reduced-density amorphous InGaZnO4 (ρ = 5.53 g cm⁻³), O atom (bonded to 1 Ga and 2 Zn; to 1 Ga and 3 Zn without the defect; 1.60 Å from the defect) at interstitial H (charge -1; as a hydroxyl; nearest metals Ga at 2.2 Å, Zn at 2.4 Å, In at 2.7 Å, Ga at 2.8 Å and Zn at 2.9 Å) by LAK on r2SCAN geometries (remark: such values missed their lab check; a learned potential made the glass; metals trap two of the electrons, and in HSE06 such forms are almost never as stable as charge +1; includes a lasting rearrangement of the glass) → NQCC C_Q for ¹⁷O -2.74 MHz